Computed values

| Formula | Symmetry | Case | Functional | Result |
|---|---|---|---|---|
| KSr2Mg2O2F5 | I4/mmm | - | r2SCAN+rVV10 | magnetic moment 0.00 μB per atom |
| bismuth nickel selenide (BiNiSe) | Pmn2_1 | - | r2SCAN+rVV10 | largest atomic moment 0.32 μB; magnetisation 0.07 T; size of the spin polarisation at Fermi level 11 %; lead of parallel spins over the best other order 5 meV per magnetic atom |
| nickel zinc germanide (Ni2Zn3Ge) | Fd-3m | - | DFT-r2SCAN | shear modulus 54 GPa; Young's modulus 143 GPa |
| Pt6SnBi intermetallic | P4mm | - | DFT-r2SCAN | density 17.44 g/cm³; energy above competing phases 60 meV/atom; cohesive energy 5.16 eV/atom; states at Fermi level 0.64 per eV per atom |
| Rb4Nb4SbO6(B2O5)3(BO3) | P1 | - | DFT-r2SCAN | density 3.75 g/cm³; energy above competing phases 19 meV/atom; cohesive energy 6.18 eV/atom |
| Sr2LaMoO5N(110) surface | Cmc2_1 | - | DFT-r2SCAN | surface energy 0.55 J/m² |
| Al2GeC(0001) surface | P6_3/mmc | - | DFT-r2SCAN | work function 5.50 eV |
| AuSc15O16(SeO3)8 | P1 | - | DFT-r2SCAN | calculated band gap 2.57 eV |
| MoB2O6 | P-1 | - | DFT-r2SCAN | bulk modulus 10 GPa |
| cesium rubidium cadmium chloride (CsRb3Cd4Cl12) | P-62c | non-spin-polarized | r2SCAN+rVV10 | volume 28.0 Å³ per atom |
| Y3GeC | Pnma | - | DFT-PBEsol | volume 21.6 Å³ per atom |
| PrMnNi4 | Cmmm | - | DFT-r2SCAN | volume 14.6 Å³ per atom |